DFT results

monoclinic UCrRbO6 (P2_1/c)
functional: r²SCAN+U
shear modulus: 21 GPa
Young's modulus: 53 GPa

cubic CdLu2S4 (Fd-3m)
functional: r2SCAN meta-GGA
shear modulus: 26 GPa
Young's modulus: 70 GPa